DFT results

We ran HSE06 on Mg2CdTe3 [No. 9] and found that its total magnetic moment per atom is 0.0 μ_B/atom.
When Cs2HgInBr6 [No. 225] is calculated with r²SCAN+rVV10, the total magnetic moment per atom is 0.0 μ_B/atom.
When Zr3MoN6 [Cmc21] is calculated with r2SCAN, the total magnetic moment per atom is 0.0 μ_B/atom.
When Hf6PtC4 [No. 63] is calculated with HSE06, the total magnetic moment per atom is 0.0 μ_B/atom.
We ran HSE06 on CdZnGe2P4 [No. 82] and found that its total magnetic moment per atom is 0.0 μ_B/atom.
We ran r2SCAN on Zr2Ge [No. 189] and found that its total magnetic moment per atom is 0.0 μ_B/atom.
When Li3CuNb4O12 [No. 1] is calculated with r2SCAN, the total magnetic moment per atom is 0.0 μ_B/atom.
We ran r2SCAN on TbNiGa [No. 62] (remark: 4f moments left out) and found that its total magnetic moment per atom is 0.0 μ_B/atom.
When HfSiO4 (hafnium silicate) [No. 65] is calculated with r2SCAN, the total magnetic moment per atom is 0.0 μ_B/atom.
When Li5CuAl2 [No. 166] is calculated with r2SCAN, the total magnetic moment per atom is 0.0 μ_B/atom.
When Sr3TeO6 (strontium orthotellurate) [No. 14] is calculated with r2SCAN, the total magnetic moment per atom is 0.0 μ_B/atom.
When Al2Si2O7 [No. 15] is calculated with HSE06, the total magnetic moment per atom is 0.0 μ_B/atom.
We ran HSE06+D3 on CuTaS3 [No. 62] and found that its total magnetic moment per atom is 0.0 μ_B/atom.
When BaAg4Ge2 [Cmmm] is calculated with r2SCAN, the total magnetic moment per atom is 0.0 μ_B/atom.
We ran r2SCAN on LuScN2 [No. 166] and found that its total magnetic moment per atom is 0.0 μ_B/atom.
We ran r²SCAN+rVV10 on Cd(SH)Br [P63mc] and found that its total magnetic moment per atom is 0.0 μ_B/atom.
We ran r2SCAN on HfPdCu [No. 107] and found that its total magnetic moment per atom is 0.0 μ_B/atom.
We ran r2SCAN on VWMnCo9 [R3m] and found that its total magnetic moment per atom is 1.1 μ_B/atom.
When HfSe [No. 187] is calculated with r2SCAN, the total magnetic moment per atom is 0.0 μ_B/atom.
When Ca3MnO4 [No. 12] is calculated with r²SCAN+U, the total magnetic moment per atom is 0.0 μ_B/atom.
When Tl2Cu2ZrS4 [No. 12] is calculated with r²SCAN+rVV10, the total magnetic moment per atom is 0.0 μ_B/atom.
When InSb3S6 [No. 36] is calculated with r²SCAN+rVV10, the total magnetic moment per atom is 0.0 μ_B/atom.
When Sn2O3 (tin sesquioxide) [No. 148] is calculated with rev-vdW-DF2, the total magnetic moment per atom is 0.0 μ_B/atom.
We ran r2SCAN on ScPtSn [P-62c] and found that its total magnetic moment per atom is 0.0 μ_B/atom.
When BiU2N2 [No. 139] is calculated with r2SCAN, the total magnetic moment per atom is 0.6 μ_B/atom.
We ran r2SCAN on YCu4Si2 [Cmmm] and found that its total magnetic moment per atom is 0.0 μ_B/atom.
When L12 NbRu3 [No. 221] is calculated with PBEsol, the total magnetic moment per atom is 0.0 μ_B/atom.
We ran r²SCAN+rVV10 on Ni3TeSe [No. 146] and found that its total magnetic moment per atom is 0.0 μ_B/atom.
We ran r²SCAN+rVV10 on stannite copper cadmium germanium selenide [No. 121] and found that its total magnetic moment per atom is 0.0 μ_B/atom.
We ran r2SCAN on mullite-type BiMn2O5 and found that its total magnetic moment per atom is 0.0 μ_B/atom.
When MgTiN2 [No. 166] is calculated with HSE06, the total magnetic moment per atom is 0.0 μ_B/atom.
We ran r2SCAN on half-Heusler HfPdSn and found that its total magnetic moment per atom is 0.0 μ_B/atom.